First-principles data

| formula | space group | case | method | remark | result | experimental value |
|---|---|---|---|---|---|---|
| (010) monoclinic Ga6P5Sb surface | Cm | 11.7 Å slab | GGA-PBEsol | - | surface energy 0.9 J/m^2 | - |
| tetragonal Mg4Au3Ga | P4/mmm | - | HSE | doubtful: it includes the strain energy of another functional's geometry | formation energy from the elements -0.5 eV/atom | - |
| orthorhombic Sr2Ni4Ga3Sn | C222 | Zn-for-Ni substitution (site 2 of 3), substitution level 1/12 | GGA-PBEsol | - | substitution energy 0.3 eV | - |
| tetragonal TaN | I41md | P-for-N substitution, substitution level 1/18 | r²SCAN | doubtful: the k-points may have missed a band edge, or a crossing of bands | calculated largest eigenvalue gap in the neighborhood of the Fermi level 0.485 eV; calculated highest occupied to lowest unoccupied eigenvalue gap 0.485 eV | undoped TaN (ε, hexagonal, P-62m): band gap 0 eV (a metal, no gap) |
| monoclinic Ca4LuB3O10 | Cm | Ge-for-B substitution (site 2 of 2), substitution level 1/6 | r²SCAN | - | total spin magnetic moment of the cell 1 Bohr magnetons; largest single-site spin moment (m_max) 0.123 Bohr magnetons | - |
| rhombohedral CaRuPd2Ga4 | R-3m | neutral antisite Ga on the Pd sublattice, 32 atoms per supercell, pure elements as reference | r²SCAN | - | E_f 0.8 eV | - |
| SC16 GaAs | - | Bi-for-As substitution, substitution level 1/16 | r²SCAN | - | unit-cell parameter a 7.015 Å; average bond length at the dopant site (4 nearest neighbors) 2.704 Å; change in cell volume per atom 2.227 % | - |
| (110) monoclinic Co2Hf3Si4 surface | C2/m | 14.2 Å slab | HSE | - | calculated Eg 0.0 eV | - |
| cubic HfFe4Pt | F-43m | - | HSE | - | density of states N(E) averaged over approximately EF ± 0.4 eV 0.546 states/eV per atom; spin polarisation near the Fermi level -29.40 %; largest single-site spin moment (m_max) 3.021 Bohr magnetons | - |
| tetragonal Rh3Pt5 | I4/mmm | - | GGA-PBEsol | - | density of states N(E) averaged over approximately EF ± 0.4 eV 1.573 states/eV per atom | - |
| Cs4Na2Li2TeSe3 | Fmm2 | - | GGA-PBEsol | - | static relative permittivity 11 | - |
| Ti6O | Cmmm | (010) surface, 8.1 Å film | r²SCAN | - | mean nearest-neighbour (NN) spacing 2.174 Å; film thickness measured between the outermost atomic centers 6.734 Å; minimum distance between any two atoms 2.003 Å | - |